Simulation summary

AgCrGeS3 (Cmcm) | r2SCAN | enthalpy of formation -0.5 eV atom⁻¹
ScIrPdIn (F-43m) | r2SCAN | enthalpy of formation -0.8 eV atom⁻¹
HfMnIrAl (I-4m2) | r2SCAN | enthalpy of formation -0.7 eV atom⁻¹
PbNi(SO4)2 (C2/m) | r2SCAN+U | enthalpy of formation -1.6 eV atom⁻¹
Cs2KNpF6 (R-3m) | r2SCAN | enthalpy of formation -3.4 eV atom⁻¹
Mn4Rh4Pt5 (I4/m) | r2SCAN | enthalpy of formation -0.4 eV atom⁻¹
ZrAgZn11 (C2/m) | r2SCAN | enthalpy of formation -0.1 eV atom⁻¹
C11H8HgI3N3O (C2/m) | r2SCAN+rVV10 | enthalpy of formation -0.1 eV atom⁻¹
Ta2CSb2 (R-3m) | r2SCAN+rVV10 | enthalpy of formation -0.3 eV atom⁻¹
CaAl2Si2O8 (P21) | r2SCAN | enthalpy of formation -3.2 eV atom⁻¹ [lab value: CaAl2Si2O8 (anorthite, P-1): formation enthalpy = -1009.3 kcal/mol (298 K)]
CuTi4N3 (P63/mmc) | r2SCAN | enthalpy of formation -1.5 eV atom⁻¹
TaPd8Au2 (C2/m) | r2SCAN | enthalpy of formation -0.3 eV atom⁻¹
Nb2Ni2In (P42/mnm) | r2SCAN | enthalpy of formation -0.3 eV atom⁻¹
NbRuCu4 (F-43m) | r2SCAN | enthalpy of formation 0.0 eV atom⁻¹
NaBiVCl6 (P-31c) | r2SCAN+U+rVV10 | enthalpy of formation -1.5 eV atom⁻¹
C24H42As2Cl2Pd (P-1) | r2SCAN+rVV10 | enthalpy of formation -0.1 eV atom⁻¹
Ra3Mn2IrO9 (R-3m) | r2SCAN+U | enthalpy of formation -2.2 eV atom⁻¹
Na4Mn3ZrSe8 (R-3m) | r2SCAN | enthalpy of formation -1.2 eV atom⁻¹
Ca3Ni2As4 (C2/m) | r2SCAN | enthalpy of formation -0.9 eV atom⁻¹
Rb2TiVS4 (Fddd) | r2SCAN+rVV10 | enthalpy of formation -1.5 eV atom⁻¹
C11H9F2NO3 (P21) | r2SCAN+rVV10 | enthalpy of formation -0.4 eV atom⁻¹
CaCuP (P-6m2) | r2SCAN | enthalpy of formation -1.0 eV atom⁻¹
LuAcSe2 (R-3m) | r2SCAN+rVV10 | enthalpy of formation -2.0 eV atom⁻¹
PdSnS3 (C2/m) | r2SCAN+rVV10 | enthalpy of formation -0.4 eV atom⁻¹